First-principles data

Formula, Space group, System, Theory, Remark, Result
atomic F adsorbed on α-cristobalite SiO2(101) with 2.4 OSiMe3 and 2.4 OH per nm², -, "coverage 0.61 per nm², reacted: on 1 Si, CH3 came loose from the slab, and in the surface 1 Si-C bond opened", HSE06-D3//r2SCAN+rVV10, not checked against measurements; one of several forms of this termination; other products may be lower, "adsorption energy with surface reaction, referenced to the gas-phase molecule (exothermic negative) -3.25 eV"
"initially bare rutile SnO2(110), after replacing 4.7 O per nm² by 2 Cl each", -, 1.29 nm² cell, r2SCAN+rVV10, sensitive to the slab's thickness, surface-modification-induced change in vacuum level relative to the electrostatic potential at the slab center 0.29 eV
perovskite SrTiO3 with 1 Zr for Ti in 4 formula units, -, "(001) film at 0% biaxial strain, space group P1", LDA, not checked against measurements; for one orientation of the dopants; its symmetry isn't settled, "strain energy referenced to the fully relaxed, stress-free cell 3.1 meV per formula unit; mean in-plane stress σ_∥ (tension positive) 1.2 GPa"
polar orthorhombic (Pca21) Hf0.5Zr0.5O2 with Si on 9.38% of the cation sites, -, "stress-free, one quasi-random Zr15Hf14Si3O64 cell, single domain, axis 1 the long one and 3 along the polarization as counted from fluorite", r2SCAN+rVV10, not checked against measurements, piezoelectric stress constant e31 -2.35 C m⁻²; piezoelectric stress constant e32 -2.61 C m⁻²; piezoelectric stress constant e15 -0.39 C m⁻²; piezoelectric stress constant e24 1.11 C m⁻²
aqueous equilibrium [TiO(H2O)5]²⁺ + HSO4⁻ + H⁺ ⇌ [Ti(SO4)(H2O)5]²⁺ + H2O, -, "ligand, in any protonation state: sulfate", DLPNO-CCSD(T)/CBS//B3LYP-D4 plus ωB97M-V/SMD solvation with no outer waters and a literature proton hydration energy, "not checked against measurements, and ωB97M-V/SMD's mean absolute error on binding constants is 8.1 log units", log K at 25 °C -18.1
a 5-layer stack of MoS2 in AbA BcB CbC BaB AcA stacking, -, "sites lettered from the bottom, anions in capitals", r2SCAN+rVV10, -, a (fixed at the monolayer value) 3.171 angstrom
InGaZnO4 (amorphous), -, "In atom (bonded to 6 O; 3.93 Å from the defect) at an O vacancy (charge +2; the missing O was bonded to 2 In and 1 Ga; nearest metals In at 2.3 Å, In at 2.5 Å, Ga at 3.0 Å, In at 3.2 Å and Ga at 3.4 Å)", HSE06 on r2SCAN geometries, "such values missed their lab check, which had only other elements; a learned potential made the glass", C_Q (e²qQ/h) of ¹¹⁵In 197 MHz
S on the Si site at the (114)[1-10] symmetric tilt grain boundary in C11b MoSi2, -, "segregation site: most open Si, boundary area per solute atom = 0.81 nm²", r2SCAN, not checked against measurements, energy change on moving the solute from a substitutional site in bulk MoSi2 to the segregation site -1.34 eV
diamond cubic Si, -, "complex of interstitial Co and substitutional B, charge 0, spin 1, about C3v symmetry, nucleus: Si with 4 Si at 2.36 to 2.39 Å and 1 Co at 2.79 Å, 2.79 Å from the atom with the most spin, mean of 3 alike", PBEsol on HSE06 geometries, -, N↑ − N↓ in the atom's Voronoi cell 0.015 electrons
elementary step BH2OC(CH3)(CHC(CH3)(O))* → BHOC(CH3)(CHC(CH3)(O))* + H* over the Ir(111) slab, -, -, harmonic transition-state theory on r2SCAN+rVV10//rev-vdW-DF2, "the same calculation in rev-vdW-DF2 missed its lab check on barriers; the barrier may be far too high, as the path may not begin at the reactant's lowest pose; an earlier saddle may be higher", "lg(k_fwd/s⁻¹) at 200 °C 8.1; lg(k_fwd/s⁻¹) at 300 °C 9.0; lg(k_fwd/s⁻¹) at 400 °C 9.6; log10 of the reverse rate constant in s⁻¹ at 300 °C, per site at unit coverages 9.0; log10 of the probability of reaction per surface impingement from the gas at 300 °C 0.0"
gas-phase DI channel e⁻ + InOF → 2e⁻ + InF⁺ + O, -, -, CCSD(T)//ωB97X-D3(BJ), not checked against measurements, reaction threshold energy from thermochemistry at 0 K 12.11 eV
gas-phase dissociative ionization e⁻ + NbCl4(SMe) → NbCl4 + SMe⁺ + 2 e⁻, -, -, ωB97M-V//ωB97X-D3(BJ), not checked against measurements, reaction threshold energy from thermochemistry at 0 K 11.08 eV
cubic BAs, -, "H incorporated on the As sublattice, 1 x 10^20 uncharged defects per cm³, hydrogen relaxed away from the ideal site", PBEsol (partly with r2SCAN force constants) + T-matrix and Boltzmann transport, "the same calculation in r2SCAN missed its lab check; from a small supercell, whose images affect the defect strongly", "lattice thermal conductivity (T = 300 K, boundary mean free path Λ_b = 20 nm) 15.4 W m-1 K-1; lattice thermal conductivity (T = 300 K, boundary mean free path Λ_b = 100 nm) 32.3 W m-1 K-1; lattice thermal conductivity (T = 300 K, boundary mean free path Λ_b = 1000 nm) 52.0 W m-1 K-1"
m-HfO2, -, "interstitial Mo, M_tot = 1 μ_B at q = +3, M_tot = 2 μ_B at q = +2, metastable state at q = +3", DD-r2SCAN, "such barriers missed their lab check, and real ones can be far lower", "classical barrier to electron trapping by the defect in charge state +3, from configuration-coordinate curves 1.97 eV; Marcus electron-capture barrier, q = +3 1.81 eV"
the fourth transition state in the aqueous cleavage of the Si-O bond of SiF2-O in the ring SiF2O(SiH2O)4 (a cluster model of SiO2) by water, -, "3 further explicit waters, in pure water, associative path; at this point: Si-O breaks", B3LYP-D4/C-PCM, -, Si–O(leaving group) distance 2.186 angstrom; magnitude of the imaginary wavenumber 118 cm^-1
gaseous VS2⁻, -, "triplet, anion of: vanadium disulfide", r2SCAN-D4//ωB97X-D3(BJ), "the singlet is spin-contaminated, so the true gap is probably about twice this", E(singlet) − E(triplet) 0.48 eV
gas-phase DI channel e⁻ + AsBr2 → 2e⁻ + AsBr⁺ + Br, -, -, r2SCAN-D4//ωB97X-D3(BJ), not checked against measurements, reaction threshold energy from thermochemistry at 0 K 11.53 eV
one Ti atom on free-standing pristine monolayer 1H-MoSe2, -, -, rev-vdW-DF2 on r2SCAN+rVV10 geometries, the same calculation in r2SCAN+rVV10 missed its lab check; a lower state that displaces an atom of the sheet isn't counted, "E_b at the lowest-energy site, relative to the free atom (positive = bound) 2.88 eV"
the gas-phase ion-pair formation e⁻ + Ni(CO)2(SMe2) → Ni(CO)2⁻ + Me2S⁺ + e⁻, -, -, B2GP-PLYP-D3(BJ)//ωB97X-D3(BJ), not checked against measurements; the double hybrid and the other functionals disagree; spin-contaminated, reaction threshold energy from thermochemistry at 0 K 11.30 eV
gas-phase dissociative ionization e⁻ + Me2CO → CH3CO + CH3⁺ + 2 e⁻, -, parent molecule: acetone, CCSD(T)//ωB97X-D3(BJ), -, reaction threshold energy from thermochemistry at 0 K 13.37 eV
gas-phase ion-pair formation e⁻ + GeMe3(NEtMe) → GeMe3⁻ + NEtMe⁺ (rearranged) + e⁻, -, -, r2SCAN-D4//ωB97X-D3(BJ), not checked against measurements, reaction threshold energy from thermochemistry at 0 K 7.13 eV
N dangling bond (backed by two Si and one Ga) near the interface of Si3N4 on the polar faces of GaN, -, "1.1 Å into the amorphous Si3N4 from interface 1, the Ga face, (0001), of GaN against Si3N4, total charge 0, reaction: N• + H2 → N-H + H", LC-ωPBE, "one path at one site in one model; the released atom ends up bonded, not free; an end point may not be fully relaxed; the path dips below its end; the products have a lower arrangement; not checked against measurements", ΔE = E_final − E_initial -1.15 eV
co-substituted antipolar Pbca-HfO2 with Nb at a cation fraction of 6.25% and N at an anion fraction of 3.12%, -, "σ = 0, single SQS configuration, Hf30Nb2O62N2", LDA, not checked against measurements, calculated band gap (counting any defect levels) 3.0 eV
bare (0001) face of ruthenium, -, "reaction Hf(NEtMe)4 → C12H31HfN4* + H* (by C-H scission; Hf(NEtMe)4 = tetrakis(ethylmethylamido)hafnium) at a full inhibitor layer of acetic acid (bound by AcOH → C2H3O2* + ½ H2; 7.6 per nm²), less one molecule per cell,, in-plane cell area 1.57 nm²", r2SCAN+rVV10, -, Bader charge of the reacting Ru atom at the transition state 0.15 e; Bader charge of the reacting C atom at the transition state -0.21 e; Bader charge of the reacting H atom at the transition state -0.11 e
wurtzite GaN, #186, "Ni incorporated on the Ga sublattice, charge -1, spin 1, about C1 symmetry, nucleus: Ga with 4 N at 1.90 to 1.96 Å, 3.17 Å from the atom with the most spin", PBEsol on HSE06 geometries, -, C_Q(⁶⁹Ga) -12.1 MHz; N↑ − N↓ in the atom's Voronoi cell 0.003 electrons
atomic H adsorbed on Mo/N-terminated β-Mo2N(001), -, -, rev-vdW-DF2, -, net QTAIM charge on the adsorbate -0.43 e; ΔΦ upon adsorption (1 adsorbate per 1.08 nm²) 0.01 eV; top harmonic vibrational frequency of the adsorbed species 743 cm^-1
an isolated pair of neutral Se and Lu atoms, -, "lowest electronic state found, relative to the separate atoms", scalar-relativistic CCSD(T), not checked against measurements, interatomic potential energy U(r) at r = 2 Å -2.141 eV; interatomic potential energy U(r) at r = 2.2 Å -4.084 eV
initially clean Cu(111) after adsorption of 6.1 S atoms per nm², -, "reaction S(g) → S(surface), 0.66 nm² slab cell", rev-vdW-DF2//r2SCAN+rVV10, r2SCAN+rVV10 missed its lab check, average reaction energy from zero to this coverage -4.38 eV
"the aqueous conversion of [Ru(C5H8NO4)(OH)(H2O)3]⁺ (octahedral, doublet, ligand bound by 1 amine N and 1 carboxyl O, protonated at carboxyl O) to [Ru(C5H8NO4)(OH)(H2O)2]⁺ (octahedral, doublet, ligand bound by 1 amine N and 2 carboxyl O, protonated at carboxyl O)", -, "balanced by liquid water; ligand, in any protonation state: L-glutamate", ωB97M-V/SMD//B3LYP-D4 with no outer waters, not checked against measurements, standard Gibbs energy difference (products − reactants) at 25 °C 5.3 kJ/mol
4H-SiC, -, "diffusion of C-site B via C vacancies, path: the lowest for long-range travel within one plane, charge -1", PBEsol, a rival form or path lies close; not checked against measurements, "migration volume (positive if pressure raises the barrier) 1.4 Å3; strain derivative of the migration barrier for biaxial strain in the (001) plane (tensile positive) -146 meV/%; minimum strain derivative of the migration barrier over orientations, uniaxial stress along [100] (tensile strain positive) -172 meV/%; largest (most positive) strain coefficient of the migration energy among orientations, under uniaxial tension along [100] 164 meV/%"
monocation [Mn(NO3)(H2O)5]⁺ in water solution, -, "octahedral, sextet, ligand bound by 1 O; ligand, in any protonation state: nitrate", ωB97M-V/SMD//B3LYP-D4 with no outer waters, -, HOMO energy -9.737 eV; LUMO eigenvalue (state may have diffuse character) 0.408 eV; implicit-solvent free energy of solvation -397.9 kJ/mol; electric dipole moment μ (centre-of-mass origin) 19.20 D
reaction WO(OH)(g) → WO(g) + OH(g), -, -, CCSD(T)//ωB97X-D3(BJ), not checked against measurements; a ground state's spin is unsure, bond dissociation energy (BDE) at 0 K 4.73 eV